Calculated properties

| Crystal | System | Functional | Remark | Result |
|---|---|---|---|---|
| β-Si3N4(0001) with 6.0 OH and 6.0 NH per nm², carrying the product of O-H* + Mo(NMe2)4 → O-Mo(NMe2)3* + HNMe2 | reaction Mo(NMe2)3* + H2 → MoH(NMe2)2* + HNMe2, 1.50 nm² cell, gas at 10 Pa | transition-state theory on rev-vdW-DF2//r2SCAN+rVV10 | not checked against measurements; a bond of the adsorbed molecule is much longer than in the gas; the precursor's own reaction is doubtful; the slab has a lower form | Arrhenius activation energy of the reaction from the adsorbed state at 250 °C 1.05 eV; base-10 logarithm of the unimolecular rate constant from the adsorbed state in s⁻¹ at 250 °C 3.3 |
| amorphous HfO2 with 6.7 OH per nm² | reaction O-[C3H9Si]* + Hf(OiPr)4 → O-Hf(OiPr)3* + [C3H9Si]OiPr (Hf(OiPr)4 = tetraisopropoxohafnium) at a full inhibitor layer of (dimethylamino)trimethylsilane (bound by SiMe3(NMe2) + H* → SiC3H9* + C2H7N; 2.5 per nm²), 1.19 nm² cell, gas at 10 Pa | transition-state theory on optB88-vdW//r2SCAN+rVV10 | not checked against measurements; crowded by its periodic images; one patch of a glass that a learned potential made; with estimated vibrations | log10 of the net rate per site in s⁻¹ at 150 °C, ignoring competing reactions -6.8; log10 of the net rate per site in s⁻¹ at 250 °C, ignoring competing reactions -6.7; log10 of the net rate per site in s⁻¹ at 350 °C, ignoring competing reactions -6.9 |
| bare C54 TiSi₂(001) surface | (benzene)(1,3-cyclohexadiene)ruthenium adsorbed, 1.57 nm² supercell | r2SCAN+rVV10 | the adsorbed molecule has a nearly broken bond; the slab has a lower form | closest Ru···Si contact, Ru of the molecule to Si of the surface 2.24 angstrom; closest C···Si contact, C of the molecule to Si of the surface 1.95 angstrom; closest H···Ti contact, H of the molecule to Ti of the surface 1.94 angstrom; largest relative Ru–C bond length change (elongation) in the adsorbed molecule 90 %; net molecular charge in the adsorbed state (Bader partitioning) -2.40 e |
| clean Cu(100) surface | tetrakis(dimethylamido)hafnium adsorbed on a full inhibitor layer of aniline (bound by aniline → C6H6N* + ½ H2; 3.9 per nm²), less one molecule per cell,, 1.01 nm² supercell | transition-state theory on r2SCAN+rVV10 | not checked against measurements; with estimated vibrations | molecular desorption activation energy from the local Arrhenius slope at 250 °C 0.97 eV; log10 of the frequency factor for molecular desorption in s⁻¹ at 250 °C 19.1; log10 of the rate constant for non-dissociative desorption in s⁻¹ at 150 °C 7.6; log10 of the rate constant for non-dissociative desorption in s⁻¹ at 250 °C 9.8; log10 of the rate constant for non-dissociative desorption in s⁻¹ at 350 °C 11.3 |
| alpha-cristobalite SiO₂(101) with 4.9 surface hydroxyls per nm² present as single silanols | reaction O-H* + Hf(NEtMe)4 → O-Hf(NEtMe)3* + HNEtMe (Hf(NEtMe)4 = tetrakis(ethylmethylamido)hafnium), supercell area 1.63 nm², p_gas = 10 Pa | transition-state theory on rev-vdW-DF2//r2SCAN+rVV10 | this method missed its lab check on sticking probabilities; an upper limit; no saddle was found | log10 of the probability of reaction per gas-surface collision at 250 °C 0.0 |
| clean Mo(110) surface | Mo(CO)6 adsorbed on a full inhibitor layer of hexanethiol (bound by HexSH → C6H13S* + ½ H2; 5.9 per nm²), 1.54 nm² supercell | transition-state theory on optB88-vdW//r2SCAN+rVV10 | not checked against measurements; with estimated vibrations | log10 of the rate constant for non-dissociative desorption in s⁻¹ at 150 °C 12.0; log10 of the rate constant for non-dissociative desorption in s⁻¹ at 250 °C 12.8 |
| bare TiN(100) slab | Mo(CO)6 adsorbed on a full inhibitor layer of 1-hexyne (bound by BuCCH → C6H9* + ½ H2; 5.6 per nm²), supercell area 1.78 nm², p_gas = 10 Pa | transition-state theory on r2SCAN+rVV10 | not checked against measurements; its electronic state is in doubt; with estimated vibrations | common logarithm of the fraction of sites occupied by the intact molecule at equilibrium at 250 °C, disregarding reactions -10.1 |
| bare W(110) | reaction [C6H5N]H* + Mo(NtBu)2(NMe2)2 → [C6H5N]Mo(NtBu)2(NMe2)* + HNMe2 (Mo(NtBu)2(NMe2)2 = bis(tert-butylimido)bis(dimethylamido)molybdenum) at a full inhibitor layer of aniline (bound by aniline → C6H6N* + ½ H2; 2.7 per nm²), 1.48 nm² cell, gas at 10 Pa | transition-state theory on r2SCAN+rVV10 | not checked against measurements; from a constrained structure, not a true saddle; with estimated vibrations | Arrhenius activation energy of the reaction from the adsorbed state at 250 °C 1.13 eV; log10 of the prefactor of the reaction from the adsorbed state in s⁻¹ at 250 °C 9.3; base-10 logarithm of the unimolecular rate constant from the adsorbed state in s⁻¹ at 250 °C -1.6; log10 of the rate constant of the reverse reaction in s⁻¹ at 250 °C -0.6; log10 of the probability of reaction per gas-surface collision at 250 °C -12.0 |
| bare Ru(0001) | reaction C4H7O2* + H2 → nPrCOOH + H* at a full inhibitor layer of butanoic acid (bound by nPrCOOH → C4H7O2* + ½ H2; 6.3 per nm²), 1.57 nm² cell | rev-vdW-DF2//r2SCAN+rVV10 | r2SCAN+rVV10 missed its lab check on layers' densities and losses | barrier height measured from the adsorbed state 0.91 eV; transition-state energy referenced to the reactants at infinite separation 0.55 eV; final-state energy with products adsorbed, relative to reactants at infinite separation 0.28 eV; energy of the separated products relative to the separated reactants 1.30 eV; net reaction energy with reactants and products at infinite separation and the surface annealed 1.11 eV; desorption energy E_des of the gas-phase product 1.02 eV |
| amorphous WO3 with 4.1 OH per nm² (a model of tungsten's native oxide), carrying the product of O-H* + Mo(NMe2)4 → O-Mo(NMe2)3* + HNMe2 | reaction Mo(NMe2)3* + H2 → MoH(NMe2)2* + HNMe2, 1.46 nm² cell | r2SCAN+rVV10 | one patch of a glass that a learned potential made; the precursor's own reaction is doubtful | Mo–H bond length of the newly formed bond in the product 1.70 angstrom |
| a-Al₂O₃ slab with 7.2 surface OH per nm² | reaction [C6H5N]H* + ZnEt2 → [C6H5N]ZnEt* + C2H6 (ZnEt2 = diethylzinc) at a full inhibitor layer of aniline (bound by aniline + OH* → C6H6N* + H2O; 4.5 per nm²), less one molecule per cell,, 1.11 nm² supercell | r2SCAN+rVV10 | not checked against measurements; one patch of a glass that a learned potential made; the slab has a lower form | final-state energy with products adsorbed, relative to reactants at infinite separation -0.97 eV |
| Si₀.₅Ge₀.₅(100) with Si–Ge dimers each carrying OH on the Si and H on the Ge, the OH alternating sides along the row | reaction O-H* + HfCl4 → O-HfCl3* + HCl at a full inhibitor layer of (dimethylamino)trimethylsilane (bound by SiMe3(NMe2) + H* → SiC3H9* + C2H7N; 3.3 per nm²), less one molecule per cell,, supercell area 1.22 nm², p_gas = 10 Pa | transition-state theory on r2SCAN+rVV10 | not checked against measurements; one random arrangement of the alloy; with estimated vibrations | log10 of the net rate per site in s⁻¹ at 150 °C, ignoring competing reactions 2.6; log10 of the net rate per site in s⁻¹ at 250 °C, ignoring competing reactions 2.0; log10 of the net rate per site in s⁻¹ at 350 °C, ignoring competing reactions 1.6 |